Compound & Space group & System & Functional & Remark & Result \\
\hline
β-Si3N4(0001) with 6.0 NH2 and 6.0 NH per nm² & - & reaction N-HfCl(NH2)2* + NH3 → N-Hf(NH2)3* + HCl (co-reactant's ligand exchange; following N-H* + HfCl4 → N-HfCl3* + HCl and then N-HfCl3* + NH3 → N-HfCl2(NH2)* + HCl and then N-HfCl2(NH2)* + NH3 → N-HfCl(NH2)2* + HCl; the grafted Hf is bonded to one N and three NH2 of the surface), 1.50 nm² cell & RPBE//r2SCAN+rVV10 & r2SCAN+rVV10 missed its lab check on barriers & ΔE‡ (from the adsorbed state) 1.04 eV; saddle-point energy relative to the separated reactants 0.86 eV; reverse activation energy from an intermediate 0.93 eV; overall energy barrier including desorption (largest rise from any state to a later one) 1.69 eV \\
reaction Al(CH3CH(CH2)CH3)(iPr-amd)* → Al(iPr-amd)* + CH3CH(CH2)CH3* on Al-terminated θ-CuAl2(001) & - & iPr-amd: N,N'-diisopropylacetamidinate & rev-vdW-DF2 & the saddle has no imaginary mode on a rigid slab & Al-C bond length in the transition state (breaking bond) 2.38 Å; transition-state net Bader charge of the adsorbate -1.71 e; zero-point vibrational energy correction to the forward reaction barrier -0.05 eV \\
Er-substituted m-phase ZrO$_2$ (P21/c) with an Er cation fraction of 6.25% and a compensating O-vacancy fraction of 1.56% & - & cell and ions relaxed to zero stress, single Zr$_{30}$Er$_2$O$_{63}$ SQS cell & r2SCAN+rVV10 & - & effective coordination number of Er 6.8; d$_{mean}$(Er), bond length 2.263 Å; effective coordination number of Zr 6.6; d$_{mean}$(Zr), bond length 2.138 Å; effective coordination number of O 3.4; d$_{mean}$(O), bond length 2.144 Å \\
SrAl2 & Imma & r2SCAN structure, axes a < c < b & GGA-PBEsol & - & ρ₀λ product along a (constant mean free path approximation) 29.3 ×10⁻¹⁶ Ω m²; product of bulk resistivity and electron mean free path for current along b, with constant mean free path 54.4 ×10⁻¹⁶ Ω m²; ρ₀λ product along c (constant mean free path approximation) 41.1 ×10⁻¹⁶ Ω m²; ρ$_{0λ}$ from the directionally averaged conductivity in the constant-mean-free-path approximation 39.1 ×10⁻¹⁶ Ω m² \\
amorphous In-Ga-Zn-O (In:Ga:Zn = 10:1:1) & - & O atom (of a hydroxyl; neighbours In at 2.18 Å (which has 5 O), In at 2.19 Å (5 O); H at 0.982 Å; 0.98 Å from the defect) at interstitial H (charge +1; as a hydroxyl; nearest metals In at 2.6 Å, In at 2.6 Å, In at 3.0 Å, In at 3.1 Å and In at 3.2 Å), broadened by 1 eV, energy scale aligned to the experimental peak of ZnO & r2SCAN with a full core hole & such values missed their lab check; a learned potential made the glass; includes a lasting rearrangement of the glass & oxygen K-edge photoabsorption onset (defined by σ reaching 0.25 Mb) 532.84 eV; E$_{centroid}$ (O K-edge XAS, 528–548 eV) 539.13 eV; location of the 1st of 2 maxima in the O K-edge absorption cross-section 536.7 eV; absorption peak position E$_{peak}$ at the O K edge (peak 2 of 2) 539.1 eV \\
Y$_2$O$_3$ bulk phase & Ia-3 & etch reaction 1/2 Y2O3(s) + 3 HCl(g) + 2 CO(g) → YCl3(CO)2(g) + 1.5 H2O(g) & rev-vdW-DF2//r2SCAN+rVV10 & only r2SCAN+rVV10 has a lab check's verdict & overall reaction energy, normalised to the number of atoms removed -0.02 eV \\
atomic H adlayer on Si-terminated C49-TiSi$_2$(021) (a < c < b) & - & lateral cell area: 1.36 nm² & r2SCAN+rVV10//rev-vdW-DF2 & not checked against measurements; the surface itself rearranges & E$_f$ per adsorbate at 22.1 nm⁻² (average, referenced to H$_2$(g)) -0.15 eV; E$_f$ per adsorbate at 23.6 nm⁻² (average, referenced to H$_2$(g)) -0.12 eV \\
gaseous Co(CO)2(NO)(N2)⁺ & - & doublet, cation of: dicarbonyl(dinitrogen)(nitrosyl)cobalt & ωB97X-D3(BJ) & - & minimum center–ligand bond length r(Co–C) 1.956 Å; maximum centre-to-ligand Co–C distance 1.984 Å; minimum center–ligand bond length r(Co–N) 1.830 Å; maximum centre-to-ligand Co–N distance 2.088 Å; angle C-Co-C 99 degrees; min ∠C-Co-N 100 degrees \\
gas-phase dissociation GeCl2(PMe3)⁺ → GeCl(PMe3) + Cl⁺ & - & - & ωB97M-V//ωB97X-D3(BJ) & not checked against measurements & ΔE$_{diss}$(0 K) 9.20 eV \\
TiN(111), with a full layer of NH in the places of the next N & - & N atom (in C6H18HfN3; bonded to 2 C and Hf; accepting an H bond from N; one of 3 alike) of the adsorbed product of the step N-H* + Hf(NMe2)4 → N-Hf(NMe2)3* + HNMe2, coverage 1.08 per nm² & PBEsol ΔSCF on r2SCAN+rVV10 geometries & its lab check passed, but had no case like this; an idealized termination; the product may have lower forms; the hole is probably overscreened in this small cell & N 1s BE (vs. E$_F$, one-point calibration to experiment) 398.10 eV; ΔE$_B$(N 1s) relative to the substrate line 0.66 eV \\
4H-carborundum & P6$_3$mc, hexagonal & substitutional germanium impurity at the carbon site (Ge$_{\mathrm{C}}$), 4H phase, 1×10²⁰ cm⁻³ neutral defects on C h sites & HSE06 (partly with r2SCAN force constants) + T-matrix and Boltzmann transport & the same calculation in r2SCAN missed its lab check & average phonon-defect relaxation rate 1/τ at 2 THz, mass mismatch only 0.38 ns⁻¹; average phonon-defect relaxation rate 1/τ at 3 THz, mass mismatch only 2.4 ns⁻¹; average phonon-defect relaxation rate 1/τ at 4 THz, mass mismatch only 11 ns⁻¹; average phonon-defect relaxation rate 1/τ at 6 THz, mass mismatch only 180 ns⁻¹; average phonon-defect relaxation rate 1/τ at 8 THz, mass mismatch only 110 ns⁻¹; average phonon-defect relaxation rate 1/τ at 12 THz, mass mismatch only 61 ns⁻¹ \\
the reaction SiHCH3* → SiCH3* + H* on Si-terminated IrSi(011) (axes b < a < c) & - & - & optB88-vdW//rev-vdW-DF2 & not checked against measurements & reaction energy with each species adsorbed separately 0.10 eV \\